Q: What does HSE06 ΔSCF on r²SCAN geometries give for In on Ga's site next to interstitial Be in wurtzite GaN (space group P63mc) (charge +2, atom: Be with 3 N at 1.63 to 1.67 Å and 5 Ga at 2.24 to 2.57 Å, part of the defect) (remark: such values missed their lab check, which had only other elements)?
A: The Be 1s core-level binding energy shift relative to substitutional Be on the Ga site in charge state -1 is 2.66 eV.

Task: estimate the r²SCAN ΔSCF result for a defect pair of a S substitutional on O and a Be substitutional on Ga in monoclinic Ga2O3 (charge -1, on the Ga site with 4 O at 1.84 to 1.87 Å and the O site with 3 Ga at 1.84 to 1.94 Å, atom: Be with 3 O at 1.62 to 1.68 Å and 1 S at 2.13 Å, part of the defect) (remark: such values missed their lab check, which had only other elements).
Answer: Be 1s core-level binding energy shift relative to substitutional Be on the Ga site in charge state -1 -0.23 eV

Q: What does HSE06 ΔSCF on r²SCAN geometries give for a defect pair of a Se substitutional on As and a Be substitutional on Ga in GaAs (charge 0, atom: Be with 3 As at 2.28 Å and 1 Se at 2.39 Å, part of the defect) (remark: such values missed their lab check, which had only other elements; one k-point can split like atoms by about 0.3 eV)?
A: The Be 1s core-level binding energy shift relative to substitutional Be on the Ga site in charge state -1 is 0.71 eV.